Simulation summary

* BN [P-6m2]: PET-OMAD-S (machine-learned potential) (remark: doubtful: it includes the strain energy of another functional's geometry) formation energy -1.4 eV per atom; vs experiment: BN (phase not stated): formation enthalpy = -254 kJ/mol, or -1.3161 eV/atom (298 K)
* Si2Se3S [P1]: LDA (remark: doubtful: it includes the strain energy of another functional's geometry) formation energy -0.4 eV per atom
* PbAl2SnO6 [R3]: rSCAN (remark: doubtful: it includes the strain energy of another functional's geometry) formation energy -2.3 eV per atom
* Sn2Pt2Se3S5, two-dimensional (2D) nanosheet: PBEsol formation energy -0.4 eV per atom